Compound & Symmetry & Case & Method & Remark & Result \\
\hline
H/Si(100)-(2×1) with one H at each end of every dimer & - & reaction Si-H* + AlMe2Cl → Si-Me* + AlHMeCl (ligand's swap with surface hydrogen), slab area 1.18 nm² per cell & r²SCAN+rVV10 & its k-points omit Γ, so the gap may be too wide & energy of the slab's lowest unoccupied state relative to the vacuum level after reaction and removal of any gas-phase product -3.41 eV \\
wurtzite aluminium nitride & P6$_{3}$mc & chromium at the aluminum position, spin state with total moment 3 μB for defect charge 0 and 4 μB for defect charge -1 & DD-r²SCAN & such barriers missed their lab check, and real ones can be far lower & classical e⁻ capture barrier (CCD curve crossing, q$_{initial}$ = 0) 0.98 eV; electron capture barrier from Marcus theory (initial charge state 0) 0.87 eV \\